First-principles data

With HSE06, as a correction to r²SCAN+rVV10, we obtain for the olivine-type cadmium orthogermanate (100) surface (space group No. 62) an ionization potential from the HSE06 hybrid functional of 6.88 eV and a HSE06 electron affinity of 4.06 eV.

Calculations on the SrCdGeS4 (110) surface (space group No. 40) with HSE06, as a correction to r²SCAN+rVV10 yield an ionization potential from the HSE06 hybrid functional of 6.85 eV and a HSE06 electron affinity of the most stable surface of 3.50 eV.

Calculations on the AgAl3As2Te2 (001) surface (space group No. 115) with HSE06, as a correction to r²SCAN+rVV10 yield an ionization potential from the HSE06 hybrid functional of 4.68 eV and a HSE06 electron affinity of the most stable surface of 3.14 eV.

With HSE06, as a correction to r²SCAN+rVV10, we obtain for the (100) surface of ZnGaAsS (space group Pmm2) (remark: from the mean of two faces 0.7 eV apart) an ionization potential from the HSE06 hybrid functional of 5.35 eV and a HSE06 electron affinity of the most stable surface of 4.15 eV.

Calculations on the ZnGa2SiP4 (110) surface (space group No. 121) with HSE06, as a correction to r²SCAN+rVV10 yield an ionization potential from the HSE06 hybrid functional of 5.86 eV and a HSE06 electron affinity of the most stable surface of 3.72 eV.

With HSE06, as a correction to r²SCAN, we obtain for the (110) surface of Ge2ON2 (space group Cmc21) (atoms: as cut) an ionization potential from the HSE06 hybrid functional of 7.31 eV and a HSE06 electron affinity of 2.86 eV.

Calculations on the MgHgSe2 (110) surface (space group No. 122) with HSE06, as a correction to r²SCAN+rVV10 yield an ionization potential from the HSE06 hybrid functional of 6.36 eV and a HSE06 electron affinity of the most stable surface of 4.66 eV.

With HSE06, as a correction to r²SCAN+rVV10, we obtain for the (111) surface of strontium dialuminate (SrAl4O7) (space group No. 15) (remark: about 1.5 eV more on a face of like energy) an ionization potential from the HSE06 hybrid functional of 6.91 eV and a HSE06 electron affinity of the most stable surface of 1.32 eV.

With HSE06, as a correction to r²SCAN+rVV10, we obtain for the (001) surface of Ag2ZnSnS4 (space group I-42m) an ionization potential from the HSE06 hybrid functional of 5.53 eV and a HSE06 electron affinity of 4.18 eV.

With HSE06, as a correction to r²SCAN+rVV10, we obtain for the Cu2ZnSiSe2S2 (-111) surface (space group No. 1) (remark: from the mean of two faces 0.7 eV apart; a learned potential puts a cut that couldn't be used 0.14 J/m² lower) an ionization potential from the HSE06 hybrid functional of 6.59 eV and a HSE06 electron affinity of the most stable surface of 4.15 eV.

With HSE06, as a correction to r²SCAN+rVV10, we obtain for the (010) surface of AgZnGaS3 (space group Cm) an ionization potential from the HSE06 hybrid functional of 6.08 eV and a HSE06 electron affinity of the most stable surface of 4.05 eV.

With HSE06, as a correction to r²SCAN, we obtain for the Sn2Nb2O7 (010) surface (space group No. 36) (atoms: as cut) an ionization potential from the HSE06 hybrid functional of 5.24 eV and a HSE06 electron affinity of 2.84 eV.